Gd6BiO12 (R-3), neutral oxygen interstitial, 38-atom cell, from the pure elements; hybrid DFT (HSE06) (remark: doubtful: it includes the strain energy of another functional's geometry); energy of formation: 0.73 eV
W5Mo7 (P2/m), neutral tungsten-on-molybdenum antisite (site 4 of 4), 24-atom cell, Mo-rich; DFT (PBEsol); energy of formation: 0.02 eV
Y2Ni4AuAs3 (P-4m2), neutral yttrium vacancy defect, 30-atom cell, from the pure elements; DFT-LDA (remark: doubtful: it includes the strain energy of another functional's geometry); energy of formation: 4.89 eV
Al2CO (P-4m2), neutral oxygen vacancy defect, 32-atom cell, from the pure elements; WC; energy of formation: 6.15 eV
GeSi8C (Imm2), neutral germanium interstitial, 50-atom cell, from the pure elements; SOGGA (remark: doubtful: it includes the strain energy of another functional's geometry); energy of formation: -1.34 eV
CuS2 (R-3m), neutral sulfur-on-copper antisite, 24-atom cell, Cu-rich; PET-OMAD-S (machine-learned potential); energy of formation: 2.41 eV
CaMg2Pt (Pnma), neutral Ca-on-Pt antisite, 32-atom cell, from the pure elements; mBEEF (remark: doubtful: it includes the strain energy of another functional's geometry); energy of formation: 4.70 eV
Zr12In3Ga (P4/mmm), neutral indium-on-zirconium antisite (site 2 of 5), 32-atom cell, from the pure elements; DFT (PBEsol); energy of formation: -0.21 eV
Mg2Ga3AlO8 (C2/m), neutral Ga vacancy (6-fold site), 28-atom cell, from the pure elements; DFT (PBEsol); energy of formation: 9.15 eV
Ca4PdAu2Ag (R-3m), neutral palladium vacancy defect, 32-atom cell, from the pure elements; r2SCAN+D3(BJ)+SOC (remark: doubtful: it includes the strain energy of another functional's geometry); energy of formation: 1.21 eV
In6GaP4As3 (Cm), neutral lithium interstitial, 28-atom cell, from the pure elements; hybrid DFT (HSE06) (remark: doubtful: it includes the strain energy of another functional's geometry); energy of formation: 0.26 eV
Ta2WSe2Te4 (P3m1), neutral Ta vacancy (site 2 of 2), 36-atom cell, from the pure elements; rVV10; energy of formation: 1.29 eV